DFT-PBEsol gives CaMn2N3 (#63) a density of states within about 0.4 eV of the Fermi level of 0.586 states/eV per atom.
hybrid DFT (HSE06) predicts that zircon-type ZrSiO4 has a calculated smallest direct gap of 6.802 eV.
DFT (r2SCAN) predicts that full-Heusler ZrCo2Ga ((001) plane strained biaxially by +1%) has a density of states within about 0.2 eV of the Fermi level of 0.371 states/eV per atom, a mean Fermi velocity of 3.886 10⁵ m/s, a spin polarisation near the Fermi level of 72.53 %, a largest spin moment on one atom of 0.820 μB, an energy relative to the unstrained cell of 1.199 meV/atom and a mean in-plane stress, positive in tension of 2.371 GPa.
HSEsol+SOC gives Na3ClBr2 (#164) an elastic Debye temperature of 244.3 K.